Compound & Symmetry & System & Functional & Remark & Result \\
\hline
GaN & P6$_3$mc, #186 & F substituting for N at an undissociated basal screw dislocation, Burgers vector 1/3⟨11-20⟩, line along ⟨11-20⟩, core structure: shuffle set, in the middle of a six-membered ring, one defect per 12.7 Å of line & HSE06 on r²SCAN geometries & not checked against measurements & lowest-formation-energy charge state in the dislocation core, E$_F$ at midgap 2 e; thermodynamically stable defect charge state in bulk, midgap Fermi level 2 e; charge transition level ε(+2/0) at the dislocation core, relative to the bulk VBM 2.07 eV; (+2/0) transition level above the bulk valence band maximum for the defect in bulk material 2.69 eV \\
extra Ge atom in OSG (SiCOH) with a CH3:Si ratio of 1:3 & - & Fermi level at mid-gap & HSE06 on r²SCAN geometries & not checked against measurements; the glass is a bond-switching model; a higher charge may be more stable; no lower charge was tried & thermodynamically stable charge state 0.00 e \\
interstitial Pt solute atom in hydrogen-containing amorphous silicon nitride (SiN:H, 20% H) & - & Fermi level at mid-gap & r²SCAN & not checked against measurements; the glass is a bond-switching model & thermodynamically stable charge state 0.00 e \\
Ni_i in amorphous GeSe & - & Fermi level at mid-gap & HSE06 on r²SCAN geometries & not checked against measurements; a learned potential made the glass & thermodynamically stable charge state 0.00 e \\